Task: estimate the r2SCAN meta-GGA result for GeO8SiSn2 (P1).
Answer: enthalpy of mixing ΔH_mix from the Pc end members SnSiO4 and SnGeO4 2.349 meV per atom